According to MACE-MPA-0 (machine-learned potential), AuFeClBr3 (space group P1) (remark: doubtful: it relaxed to a cell whose proportions differ from the given one's by over 8%) has a bulk modulus of 2 GPa.
At the r2SCAN level, Sc5Au3 (space group P4/mmm) shows a bulk modulus of 85 GPa.
According to SevenNet-0 (machine-learned potential), Y3PtZn2 (space group P-3m1) has a bulk modulus of 79 GPa.
At the MACE-MPA-0 (machine-learned potential) level, TiNi4In3 (space group I4/mmm) shows a bulk modulus of 124 GPa.
According to PET-OMat-S (machine-learned potential), CoAuCu4 (space group Pmmm) has a bulk modulus of 146 GPa.
At the PBEsol level, WAs (space group Pnma) shows a bulk modulus of 205 GPa.
According to SevenNet-l3i5 (machine-learned potential), Ac2SeTeF2 (space group P-3m1) has a bulk modulus of 54 GPa.
At the PBEsol level, Mg2Zn4SeTe5 (space group P3m1) (in the unit cell of Cd2Zn4SeTe5) shows a bulk modulus of 45 GPa.
At the PBEsol level, Y3Co4As4 (space group Immm) shows a bulk modulus of 136 GPa.
At the PBEsol level, ScHfPt4Si2 (space group Amm2) shows a bulk modulus of 209 GPa.
According to PET-OMat-S (machine-learned potential), Ru3RhAl4 (space group Cmmm) has a bulk modulus of 193 GPa.
According to PBEsol, AgSc2AsSe2 (space group I-4m2) has a bulk modulus of 56 GPa.
According to PBEsol, SrCo3O4 (space group Cmmm) has a bulk modulus of 93 GPa.
According to PBEsol, CuIr7 (space group Fm-3m) has a bulk modulus of 355 GPa.
According to MACE-MPA-0 (machine-learned potential), Nb2FeNi9 (space group P4/mmm) has a bulk modulus of 207 GPa.
At the PBEsol level, ordered Ta0.6Nb0.4C (space group Immm) shows a bulk modulus of 336 GPa.
According to r2SCAN, PdCu (space group Pmmn) (in the unit cell of PdAg) has a bulk modulus of 53 GPa.
At the rigid-ion Morse (force field) level, CaSnO3 (space group R-3) shows a bulk modulus of 137 GPa. Measurements on CaSnO3 (GdFeO3-type perovskite, Pnma) find a bulk modulus of 163 GPa (isothermal, from high-pressure compression).
At the PBEsol level, YZrPt2 (space group P4/mmm) shows a bulk modulus of 136 GPa.
According to PET-OMat-S (machine-learned potential), Hf2Cr (space group C2/m) has a bulk modulus of 128 GPa.
According to r2SCAN, HfTiN2O (space group I4mm) has a bulk modulus of 173 GPa.
According to r2SCAN, Heusler UNi2Sn has a bulk modulus of 157 GPa.
At the PBEsol level, Mg4Ta2Pd3Pt3 (space group P4/mmm) shows a bulk modulus of 145 GPa.
At the PET-MAD-S 1.6 (machine-learned potential) level, Cu4Al3 (space group R3) shows a bulk modulus of 115 GPa.